Simulation summary

Sr2TlAsI2 (space group P-6m2); DFT (r2SCAN); formation energy from the elements: -1.37 eV/atom
YAlN2 (space group C2/m); DFT-PBE; ⟨dNN⟩ (Y site, 4-fold coordination): 2.301 Å